{"compound": "Sr3Pd8Au", "space_group": "C2/m, #12", "system": "neutral interstitial Au, 36-atom cell", "method": "HSE06", "remark": "doubtful: a label or description may not fit the structure that was computed", "electronic density of states near the Fermi level (within about 0.4 eV) [states/eV per atom]": 0.312}
{"compound": "ordered Sn0.6Ge0.4", "space_group": "C2, #5", "system": "neutral Ge-site vacancy (site 2 of 4), 30-atom cell", "method": "PBEsol", "electronic density of states near the Fermi level (within about 0.4 eV) [states/eV per atom]": 0.288}
{"compound": "LaPd2F8", "space_group": "C2/m, #12", "system": "Ag substituting for Pd, 1 in 6", "method": "r²SCAN+rVV10", "remark": "doubtful: a missing or small moment may come from starting with too little spin, or none", "electronic density of states near the Fermi level (within about 0.4 eV) [states/eV per atom]": 0.258}
{"compound": "A15 Nb3Au", "system": "W substituting for Nb, 1 in 24", "method": "GAM", "electronic density of states near the Fermi level (within about 0.4 eV) [states/eV per atom]": 1.231}
{"compound": "La2Rh2Pd4B", "space_group": "P4/mmm, #123", "system": "Pt substituting for Pd (13-fold site), 1 in 16", "method": "HSE06", "remark": "doubtful", "electronic density of states near the Fermi level (within about 0.4 eV) [states/eV per atom]": 0.143}
{"compound": "Hf4BN3", "space_group": "Pm-3m, #221", "method": "HSE12s", "electronic density of states near the Fermi level (within about 0.4 eV) [states/eV per atom]": 0.232}
{"compound": "Mn2FeGe3", "space_group": "Cmmm, #65", "system": "neutral Ge-site vacancy (site 1 of 2), 36-atom cell", "method": "HSE06", "electronic density of states near the Fermi level (within about 0.4 eV) [states/eV per atom]": 0.345, "near-EF spin polarization [%]": -4.81, "highest spin magnetic moment among all atomic sites [μ_B]": 3.643}
{"compound": "RuCoAl", "space_group": "F-43m, #216", "system": "neutral Ru-on-Al antisite, 24-atom cell", "method": "r²SCAN+rVV10", "electronic density of states near the Fermi level (within about 0.4 eV) [states/eV per atom]": 0.622, "near-EF spin polarization [%]": -26.02, "net magnetic moment of the simulation cell (spin only) [μ_B]": 21.59, "highest spin magnetic moment among all atomic sites [μ_B]": 2.132}
{"compound": "Ir4CuGa3", "space_group": "I4/mmm, #139", "system": "neutral Cu-site vacancy, 32-atom cell", "method": "HSE06", "electronic density of states near the Fermi level (within about 0.4 eV) [states/eV per atom]": 0.243}
{"compound": "CdRh4Zn2Ge", "space_group": "P4/mmm, #123", "method": "HSE06", "electronic density of states near the Fermi level (within about 0.4 eV) [states/eV per atom]": 0.263}
{"compound": "Y7Ga3N2", "space_group": "P2/m", "method": "LDA", "electronic density of states near the Fermi level (within about 0.4 eV) [states/eV per atom]": 0.472}
{"compound": "Hf2TiV2S10", "space_group": "P-3m1, #164", "system": "neutral Ti-on-vanadium antisite, 45-atom cell", "method": "HSE06", "electronic density of states near the Fermi level (within about 0.4 eV) [states/eV per atom]": 0.040, "near-EF spin polarization [%]": 43.78, "net magnetic moment of the simulation cell (spin only) [μ_B]": 5, "highest spin magnetic moment among all atomic sites [μ_B]": 1.155}
{"compound": "FeGa", "space_group": "R-3m, #166", "method": "LDA", "electronic density of states near the Fermi level (within about 0.4 eV) [states/eV per atom]": 0.816, "near-EF spin polarization [%]": -30.03, "highest spin magnetic moment among all atomic sites [μ_B]": 1.834}
{"compound": "SmCoIn5", "space_group": "P4/mmm, #123", "system": "neutral In-site vacancy (12-fold site), 28-atom cell", "method": "PBEsol", "remark": "not the ground state", "electronic density of states near the Fermi level (within about 0.4 eV) [states/eV per atom]": 1.588, "near-EF spin polarization [%]": 65.80, "net magnetic moment of the simulation cell (spin only) [μ_B]": 22.96, "highest spin magnetic moment among all atomic sites [μ_B]": 5.605}
{"compound": "Y6Pt13Ga4", "space_group": "Im-3m, #229", "system": "Ir substituting for Pt (6-fold site), 1 in 26", "method": "HSE03", "electronic density of states near the Fermi level (within about 0.4 eV) [states/eV per atom]": 0.276}
{"compound": "Ta3NbMo2", "space_group": "P4/mmm", "system": "neutral Nb-on-Ta antisite (8-fold site), 24-atom cell", "method": "r²SCAN", "electronic density of states near the Fermi level (within about 0.4 eV) [states/eV per atom]": 0.958}